DFT results

BaPt3Ge (P4/nmm); r2SCAN; D_calc 12.94 g/cm3; cohesive energy per atom 5.31 eV/atom; density of states at the Fermi level 0.29 per eV per atom
Ag2TiF8 (P1); r2SCAN+U; D_calc 3.61 g/cm3; energy relative to the most stable decomposition products 37 meV atom⁻¹
K2VIO7 (P-1); r2SCAN+U; D_calc 3.44 g/cm3
orthorhombic NaPtIn2 (Cmcm); r2SCAN; D_calc 8.45 g/cm3; cohesive energy per atom 3.40 eV/atom; density of states at the Fermi level 0.37 per eV per atom
orthorhombic Lu3O4Br (Cmcm); PBE; D_calc 8.35 g/cm3; energy relative to the most stable decomposition products 6 meV atom⁻¹; cohesive energy per atom 6.56 eV/atom
Rb4CuAuCl8 (Cmmm); r2SCAN+D3; D_calc 3.66 g/cm3; energy relative to the most stable decomposition products 28 meV atom⁻¹
trigonal KAg3Mn(CN)6 (P312); r2SCAN; D_calc 2.93 g/cm3; energy relative to the most stable decomposition products 296 meV atom⁻¹; cohesive energy per atom 4.99 eV/atom
rhombohedral FeCrO3 (R-3); PBE+U; D_calc 5.04 g/cm3; vs expt.: FeCrO3 (R-3c): density = 5 g/cm³
orthorhombic Tl3CrO4 (Imm2); r2SCAN+U; D_calc 7.84 g/cm3; energy relative to the most stable decomposition products 20 meV atom⁻¹; density of states at the Fermi level 0.10 per eV per atom
orthorhombic CsCrCl3 (cesium trichlorochromate(II)) (Pbcn); r2SCAN+rVV10; D_calc 3.54 g/cm3; energy relative to the most stable decomposition products -9 meV atom⁻¹; cohesive energy per atom 3.58 eV/atom
rhombohedral LiB (lithium monoboride) (R-3m); r2SCAN; D_calc 1.14 g/cm3; energy relative to the most stable decomposition products 318 meV atom⁻¹; cohesive energy per atom 3.80 eV/atom; density of states at the Fermi level 0.21 per eV per atom
monoclinic Li2MnVF6 (P2/c); r2SCAN+U; D_calc 3.46 g/cm3; energy relative to the most stable decomposition products 30 meV atom⁻¹